DFT results

* TiW₃Si₈ (No. 47): PBEsol ΔHf -0.48 eV per atom